DFT results

PbSe4 (P1, No. 1) | DEVSIM and ngspice, from AMSET on HSE06's bands | delay of one stage of the ring: 7.2 ps | energy that one stage of the ring takes in a cycle: 2.60 fJ
Pb2Se11 (P1, No. 1), level: amset-hse06, length: 12, thickness: 3, oxide: 0.7, gates: 2, supply: 0.6, off: -8 | DEVSIM and ngspice, from AMSET on HSE06's bands | delay of one stage of the ring: 5.1 ps | energy that one stage of the ring takes in a cycle: 2.47 fJ